crystal  space group  theory  maximum phonon frequency ω$_{max}$ at Γ (with NAC) [cm-1]
SrNd$_{3}$Ni$_{2}$O$_{8}$  Amm2  r2SCAN+U, with PBEsol+U's ε∞  738